r2SCAN predicts that monoclinic In₄ZnBa in P2₁/m has an electronic DOS in a window of about ±0.4 eV centered on the Fermi energy of 0.387 states/eV per atom.

r2SCAN gives neutral v_Ba in tetragonal MgCaBa in I4mm (27-atom simulation cell) an electronic DOS in a window of about ±0.4 eV centered on the Fermi energy of 1.037 states/eV per atom.

WC predicts that orthorhombic Rh₅IrW₂ in Amm2 has an electronic DOS in a window of about ±0.4 eV centered on the Fermi energy of 0.690 states/eV per atom.

LDA gives Cl substituting for C in α-Ta2C in P-3m1 (11.1% Cl) an electronic DOS in a window of about ±0.4 eV centered on the Fermi energy of 0.374 states/eV per atom.

LDA gives Hg_Al in hexagonal Al₃Au₇ in P6₃mc (substitution level 1/12) an electronic DOS in a window of about ±0.4 eV centered on the Fermi energy of 0.280 states/eV per atom.

r²SCAN+D3(BJ) predicts that As substituting for S (next to 1 Mo and 2 Re) in NbMo2ReS8 in Pmm2 (1 in 16) has an electronic DOS in a window of about ±0.4 eV centered on the Fermi energy of 0.272 states/eV per atom.

optB88-vdW gives neutral Ir_V in tetragonal Al₂Ir₂Mn₂VTa in P4̄m2 (32-atom simulation cell) an electronic DOS in a window of about ±0.4 eV centered on the Fermi energy of 0.338 states/eV per atom.

LDA predicts that monoclinic WYO₄ in C2/c has an electronic DOS in a window of about ±0.4 eV centered on the Fermi energy of 0.475 states/eV per atom.

PBEsol predicts that tetragonal Hg₅Mn₂ in P4/mbm has an electronic DOS in a window of about ±0.4 eV centered on the Fermi energy of 0.677 states/eV per atom, a spin polarization near EF of -52.87 % and a highest spin magnetic moment among all atomic sites of 3.797 Bohr magnetons. As measured, it has an ordered moment of 4.5 μB (tetragonal, for Mn, 4.2 K).

HSE06 predicts that hexagonal CoSc₆Te₂ in P6̄2m has an electronic DOS in a window of about ±0.4 eV centered on the Fermi energy of 0.757 states/eV per atom.

optPBE-vdW predicts that 1T-niobium disulphide in P3̄m1 has an electronic DOS in a window of about ±0.4 eV centered on the Fermi energy of 0.538 states/eV per atom.

r²SCAN+SOC gives W substituting for Y in tetragonal YC2 in I4/mmm (1 in 16) an electronic DOS in a window of about ±0.4 eV centered on the Fermi energy of 0.246 states/eV per atom.

HSE06 predicts that Cd_Ca in tetragonal AgRhCa₂N in P4/mmm (substitution level 1/12) has an electronic DOS in a window of about ±0.4 eV centered on the Fermi energy of 0.308 states/eV per atom.

optB88-vdW predicts that hexagonal GaNbTiC in P6̄m2 has an electronic DOS in a window of about ±0.4 eV centered on the Fermi energy of 0.336 states/eV per atom.

r2SCAN gives neutral Cu_Si (3-fold site) in orthorhombic Cu₄LaCa₂Si₄ in Immm (33-atom simulation cell) an electronic DOS in a window of about ±0.4 eV centered on the Fermi energy of 0.412 states/eV per atom.

LDA predicts that tetragonal BiSc₄Te₃ in I4/mmm has an electronic DOS in a window of about ±0.4 eV centered on the Fermi energy of 0.759 states/eV per atom.